Calculated properties

the reaction Mo(NH)(PF3)2* → Mo(PF3)2* + NH* on Mo/N-terminated β-Mo2N(001); rev-vdW-DF2; breaking Mo-N bond distance at the TS 3.04 Å; ν$_{imag}$ of the transition state (magnitude, slab frozen) 176 1/cm; net atomic Bader charges summed over the adsorbate in the transition state -1.61 e; zero-point vibrational energy correction to the forward reaction barrier -0.08 eV
gaseous RhO3, name: rhodium trioxide; B2GP-PLYP-D3(BJ)//ωB97X-D3(BJ) (remark: not checked against measurements); vertical IE 11.47 eV
clean (0001) face of Al$_{2}$O$_{3}$ in the alpha phase, surface Al atom (bonded to 3 O, and to C and Al of the adsorbate; 0.4 Å above the adsorbate-free surface's top heavy atom) beside intact adsorbed AlEt3, coverage 0.73 × 10¹⁴ cm⁻²; HSE06 ΔSCF on r2SCAN+rVV10 geometries (remark: its lab check passed, but had no case like this; at best metastable, as a reacted form is lower); ΔBE(Al 2p3/2) vs. the substrate peak -0.56 eV
gas-phase dissociation SrMe → Sr + CH3; B2GP-PLYP-D3(BJ)//ωB97X-D3(BJ) (remark: not checked against measurements); D_0 1.36 eV
β-Si$_{3}$N$_{4}$, substitutional C on the Si site next to H at an interstitial site (C$_{Si}$–H$_{i}$), minimum-energy configuration at every charge state; HSE06 hybrid DFT (remark: not checked against measurements); (1+/1-) level relative to the valence band maximum 2.87 eV; shift per unit pressure of the (+1/-1) defect level measured from the valence band edge, E$_{T}$ − E$_{V}$ 0 meV/GPa; ∂(E$_{CBM}$ − ε(+1/-1))/∂P 14 meV/GPa
low-density amorphous InGaZnO$_{4}$ (5.53 g/cm³), O atom (bonded to 2 In and 2 Zn; 2.47 Å from the defect) at an O vacancy (charge +2; the missing O was bonded to 1 In and 3 Zn; nearest metals Zn at 2.1 Å, In at 2.2 Å, Zn at 2.7 Å, Zn at 2.8 Å and Ga at 3.3 Å); LAK on r2SCAN geometries (remark: such values missed their lab check; a learned potential made the glass); C_Q (e²qQ/h) of ¹⁷O 3.11 MHz
gas-phase reaction SiH3(NCO) → SiH3 + NCO; ωB97M-V//PBE0-D3(BJ) (remark: not checked against measurements); BDE at 298 K 485.8 kJ/mol; reaction free energy at 298 K and 1 bar 443 kJ/mol; reaction free energy at 500 K and 1 bar 411 kJ/mol; reaction free energy at 700 K and 1 bar 379 kJ/mol
hexagonal wurtzite Al$_{0.75}$Sc$_{0.25}$N with a cation-site Hf fraction of 2.08% and an anion-site C fraction of 2.08%, fully relaxed Al$_{35}$Sc$_{12}$HfCN$_{47}$ supercell, one special quasi-random structure; HSE06 hybrid DFT (remark: not checked against measurements); lattice parameter a 3.239 Å; lattice constant c 4.988 Å